Computed values

Crystal; Space group; System; Theory; Remark; Work function [eV]
AgAl; P4/nmm; (100) surface, 5.7 Å film; DFT-r2SCAN; -; 4.17
Zn4Al; -; (10-11) film, about 10 Å thick ({733} on the underlying cubic axes), with Ag for the outermost Zn; DFT-r2SCAN; -; 4.27
Sc3GeN; P4/mbm; (100) surface plane, 12.2 Å film; DFT-PBEsol; -; 2.65
Pt3Al2; P63/mmc; (0001) surface plane, 6.5 Å film; SOGGA; doubtful; 4.85
VMoAs4; Cm; (010) surface plane, 4.9 Å film; BEEF-vdW; -; 4.71
ScHfN2; P4/mmm; (110) surface plane, 11.2 Å film; OFR2; -; 1.98
MgAg3In3; -; (0001) film, about 11 Å thick (on the ordered crystal's own axes), with Tl for the outermost In; DFT-r2SCAN; doubtful; 3.88
TiNb3C2As2; P3m1; (11-20) surface plane, 4.9 Å film; DFT-r2SCAN; -; 4.15
ScPtNiSn; F-43m; (110) surface plane, 6.8 Å film; DFT-r2SCAN; -; 4.00
RuIrCo3; Imm2; (010) surface plane, 3.5 Å film; DFT-r2SCAN; doubtful; 4.65
Nb2TiSe6; -; P substituting for Se (next to 1 Nb and 2 Ti) in a sheet, 1 in 18; HSE12+SOC; -; 5.06
Au3AgSn3; R-3; (0001) surface plane, 11.5 Å film; r2SCAN+SOC; -; 4.41
ZrCoPt2; -; thin (100)-oriented layer, about 8 Å thick ({110} on the underlying tetragonal axes), with Ir for the outermost Co; BEEF-vdW; -; 4.51
Sc3As2S; -; (010) film, about 8 Å thick, with La for the outermost Sc; DFT-HSE06; -; 3.82
TiPd; -; thin (100)-oriented layer, about 11 Å thick, with Pt for the outermost Pd; DFT-PBEsol; -; 4.15
Hf3Se2; -; neutral vacant hafnium site (Va_{Hf}) (10-fold site) in a sheet, 20-atom cell; WC; -; 4.20
MgCo4Sn6; I-42m; (001) surface plane, 14.0 Å film; DFT-PBEsol; -; 4.63
OsSbTe; P21/c; (001) surface plane, 9.2 Å film; HSE03; doubtful; 4.80
CaInN; P4/nmm; (110) surface, 10.2 Å film; DFT-PBEsol; -; 3.56
PbFe2SnO6; Pmn21; (110) surface, 8.9 Å film; rMS-RPBEl; not the ground state; 4.49
VIr5; Cmmm; (100) surface plane, 7.6 Å film; HISS; -; 5.41
TaMo3C2N2; P-6m2; (11-20) surface, 4.3 Å film; r2SCAN+SOC; -; 4.08
In3Se2; R-3m; (10-11) surface plane, 10.5 Å film; TM; -; 4.34
Y6Ru5Ag; Immm; (001) surface plane, 7.2 Å film; TASK; -; 3.39
Ag8Ge; I4/mmm; (100) surface plane, 17.2 Å film; DFT (LDA); -; 4.58
V6Mo2Mn; C2/m; (001) surface plane, 18.9 Å film; DFT-HSE06; -; 3.53
nickel bismuthide (NiBi); Cmcm; (100) surface plane, 9.2 Å film; DFT (LDA); -; 4.66
Ta5W4Pt; P4/mmm; (110) surface plane, 6.9 Å film; DFT-HSE06; -; 4.88
Au3In3Sn2; Pmm2; (110) surface, 9.5 Å film; DFT-r2SCAN; -; 4.39
Ba2Pb; Pnma; (001) surface plane, 5.3 Å film; rev-vdW-DF2; -; 1.90
Ba3Mg2; P4/mmm; (101) surface plane, 16.8 Å film; DFT-PBEsol; -; 2.72
MoIr3Al2; P4/mmm; (110) surface plane, 12.2 Å film; MS-B86bl; -; 4.75